DFT results

Calculations on a cell of 16 MgO formula units in the NaCl structure with 6 Be substituting for Mg (zero-stress geometry in P1, lowest-energy atomic arrangement found, axes chosen so that a_pc ≤ b_pc ≤ c_pc) with LDA (remark: the same calculation in PBEsol on the r2SCAN+rVV10 structure missed its lab check; the rock-salt cell is probably only metastable; the rock-salt cell is far from its ideal form) yield an ε_∞,aa of 3.03, a relative permittivity at optical frequencies for E ∥ b of 3.01 and a clamped-ion dielectric constant in the c direction of 3.07.

Calculations on anatase TiO2:Sn (1 Sn_Ti per 8 f.u.) (pseudomorphic (001) layer, biaxial strain ε_∥ = 0%, P-42m, indexed on the ideal anatase cell with b ≥ a) with LDA (remark: the same calculation in PBEsol on the r2SCAN+rVV10 structure missed its lab check) yield an ε_∞,aa of 6.40, a relative permittivity at optical frequencies for E ∥ b of 6.40 and a clamped-ion dielectric constant in the c direction of 5.93.

Calculations on TiO2 in its rutile form ((110) film at -1% biaxial strain, space group Imma, the ideal rutile cell's axes a ≤ b) with PBEsol on r2SCAN+rVV10 geometries (remark: this method missed its lab check) yield an ε_∞,aa of 7.28, a relative permittivity at optical frequencies for E ∥ b of 7.28 and a clamped-ion dielectric constant in the c direction of 8.70.

Calculations on Ba-substituted perovskite SrTiO3 (4 Ba on Sr sites per 8 formula units) (one quasi-random cell, (111) film at +2% biaxial strain, space group Cc, pseudocubic axes a ≤ b ≤ c) with PBEsol on r2SCAN+rVV10 geometries (remark: this method missed its lab check; for one orientation of the dopants) yield an ε_∞,aa of 5.75, a relative permittivity at optical frequencies for E ∥ b of 5.78 and a clamped-ion dielectric constant in the c direction of 5.78.

With r2SCAN+rVV10, we obtain for SrSnO3 (perovskite) (orthorhombic Pnma film, (001) epitaxy, isotropic in-plane strain +3%, pseudocubic axes b ≥ a) (remark: not checked against measurements; from finite fields, so perhaps 2-3% low) an ε_∞,aa of 3.83, a relative permittivity at optical frequencies for E ∥ b of 3.83 and a clamped-ion dielectric constant in the c direction of 3.66.

Calculations on (Al, Sb) co-doped rutile TiO2 with 1 Al and 1 Sb on Ti sites in 16 formula units (lowest arrangement found, stress-free, space group Fmm2, the ideal rutile cell's axes a ≤ b) with PBEsol on r2SCAN+rVV10 geometries (remark: this method missed its lab check) yield an ε_∞,aa of 6.78, a relative permittivity at optical frequencies for E ∥ b of 6.78 and a clamped-ion dielectric constant in the c direction of 8.12.

With PBEsol on r2SCAN+rVV10 geometries, we obtain for LaScO3 (perovskite) (P21/m film in (001) orientation, strained +1% along both in-plane directions, a ≤ b in the pseudocubic basis) (remark: this method missed its lab check) an ε_∞,aa of 5.12, a relative permittivity at optical frequencies for E ∥ b of 4.98 and a clamped-ion dielectric constant in the c direction of 5.13.

Calculations on anatase TiO2 with 2 Al for Ti and 1 O vacancy in 16 formula units (one quasi-random cell, stress-free, space group P1, the ideal anatase cell's axes a ≤ b) with PBEsol (remark: the same calculation in PBEsol on the r2SCAN+rVV10 structure missed its lab check) yield an ε_∞,aa of 6.20, a relative permittivity at optical frequencies for E ∥ b of 5.95 and a clamped-ion dielectric constant in the c direction of 5.72.